At the hybrid DFT (HSE06) level, layered perovskite TiLaLiO4 shows a formation energy of -3.18 eV/atom. According to DFT (r2SCAN), BeCu2SiTe4 (I-4) has a V/N of 25.0 A^3/atom. At the DD-r2SCANH with spin-orbit coupling level, GaLa3O6 (Cmc2_1) shows a calculated band gap of 6.47 eV. At the DFT (r2SCAN) level, sodium hexafluorostannate (Na2SnF6) (P4_2/mnm) shows a Fröhlich polaron coupling constant αe of conduction-band electrons of 4.47, a large-polaron binding energy Ep (electrons) of 212.3 meV, an effective mass of the large electron polaron of 2.114 m_0, a Fröhlich polaron coupling constant αh of valence-band holes of 12.94, a high-frequency relative permittivity used in polaron modelling of 1.90 and a static relative permittivity εs entering the polaron model of 4.4.